r²SCAN+rVV10 run on (001)-oriented polar orthorhombic ZrO2 (space group Pca2_1) between short-circuited (110)-oriented tungsten electrodes, 8 cation planes thick, bcc W strained to fit the film, abrupt single-domain model, polarization counted from cubic fluorite, with 1/2 O added for each outermost cation at its top interface, polarized toward the top interface (remark: not checked against measurements) finished: polarisation perpendicular to the film for its central atomic structure at E = 0, relative to Fm-3m fluorite = 50.7 μC/cm², electric displacement at the centre of the film = 49.9 μC/cm², strain normal to the interface at the film's mid-thickness, taking bulk with the same in-plane lattice as zero = 0.0 %, bulk value of the average out-of-plane cation–anion polar shift = 0.29 Å
r²SCAN+rVV10 run on wurtzite Al0.67Sc0.33N(0001) film sandwiched between two Pt(111) electrodes under short-circuit boundary conditions, 8-cation-plane film, zigzag-chain ordered alloy, fcc Pt electrodes strained in-plane to match the film, sharp interfaces, single domain, Al monolayer in place of the interfacial Pt plane of the top electrode, P directed away from the top interface (remark: not checked against measurements; an electrode reconstructed) finished: out-of-plane zero-field polarization of the structure at the film center, relative to the layered hexagonal phase = 107.1 μC/cm², electric displacement at the centre of the film = 107.2 μC/cm², strain normal to the interface at the film's mid-thickness, taking bulk with the same in-plane lattice as zero = 0.1 %
r²SCAN+rVV10 run on polar tetragonal (P4mm) KNbO3(001) slab between the (001) faces of two short-circuited rhodium electrodes, 16 cation planes, lower termination NbO2, upper termination KO, face-centered cubic Rh epitaxially strained to the film, no intermixing, single domain, P away from the lower interface (remark: not checked against measurements; a band edge is near the Fermi level in r2SCAN+rVV10, so carriers may spill into the film) finished: OOP polarization at E = 0 for the atomic configuration at the center of the film = 36.1 μC/cm²
r²SCAN+rVV10 run on (001)-oriented polar orthorhombic HfO2 (space group Pca2_1) between short-circuited (110)-oriented tungsten electrodes, 8 cation planes thick, bcc W strained to fit the film, abrupt single-domain model, polarization counted from cubic fluorite, with 1/2 N added for each outermost cation at its top interface, polarized toward the top interface (remark: not checked against measurements) finished: polarisation perpendicular to the film for its central atomic structure at E = 0, relative to Fm-3m fluorite = 55.7 μC/cm², electric displacement at the centre of the film = 56.2 μC/cm², strain normal to the interface at the film's mid-thickness, taking bulk with the same in-plane lattice as zero = -0.1 %, bulk value of the average out-of-plane cation–anion polar shift = 0.29 Å